compound	symmetry	case	theory	remark	surface energy γ [J/m2]
m-lithium zirconium oxide(010) slab	-	13.6 Å film	BLYP	doubtful: it includes the strain energy of another functional's geometry	2.20
ordered Mg₀.₅Cd₀.₅S(112̄0) slab	P3m1	12.2 Å film	GGA-PBE	doubtful: it includes the strain energy of another functional's geometry	0.44